First-principles data

Crystal & Space group & Case & Theory & Remark & Isotropic ²⁹Si hyperfine coupling a [MHz] & Axial ²⁹Si hyperfine coupling b (A∥ = a + 2b) [MHz] \\
\hline
diamond cubic Si & Fd-3m & Al on Si's site next to a vacancy of Si, charge -1, spin 1, about D3d symmetry, nucleus: Si with 4 Si at 2.34 to 2.36 Å, 2.35 Å from the atom with the most spin, mean of 12 alike & DD-PBE0 on HSE06 geometries & the ground state is unsure; the isotropic part lacks core polarization & -1.77 & -1.28 \\
low quartz (silica) & - & oxygen-oxygen pair (O(i)–O(i)), charge +1, spin 1/2, about C2 symmetry, nucleus: Si with 4 O at 1.59 to 1.64 Å, 2.83 Å from the atom with the most spin, mean of 2 alike & PBEsol on HSE06 geometries & the isotropic part lacks core polarization & -0.23 & -0.58 \\
beta-silicon nitride & - & carbon-phosphorus pair (CSi–PSi), charge 0, spin 1/2, about C1 symmetry, nucleus: Si with 4 N at 1.73 to 1.77 Å, 3.0 Å from the atom with the most spin & DFT-HSE06 & the isotropic part lacks core polarization & -73.0 & -4.01 \\
alpha-Al2O3 & R-3c & Si on Al's site next to a vacancy of Al, charge +1, spin 3/2, about C3 symmetry, nucleus: Si with 6 O at 1.77 to 1.87 Å, part of the defect, 3.8 Å from the atom with the most spin & PBEsol on HSE06 geometries & the ground state is unsure; the isotropic part lacks core polarization & 1.89 & -0.13 \\
4H-silicon carbide & P6_3mc & carbon-site vacancy (VC), 4H polytype, charge +1, spin 1/2, on the quasi-cubic site of C, about Cs symmetry, nucleus: Si with 4 C at 1.88 to 1.89 Å, 5.1 Å from the atom with the most spin & DFT-HSE06 & the isotropic part lacks core polarization & -14.1 & -1.01 \\
sinoite (disilicon dinitride oxide) & - & phosphorus-for-silicon substitution (PSi), charge -2, spin 1/2, about C1 symmetry, nucleus: Si with 1 O at 1.62 Å and 3 N at 1.72 to 1.74 Å, 2.74 Å from the atom with the most spin & r2SCAN on HSE06 geometries & this charge is never the stable one; the isotropic part lacks core polarization & -10.9 & -0.85 \\
zinc blende SiGe & - & phosphorus-hydrogen pair (P(Si)–H(i)), an ordered alloy, charge +1, spin 1/2, about C3v symmetry, nucleus: Si with 4 Ge at 2.39 to 2.40 Å, 5.79 Å from the atom with the most spin, mean of 3 alike & PBEsol on HSE06 geometries & this charge is never the stable one; the isotropic part lacks core polarization & -21.4 & -2.08 \\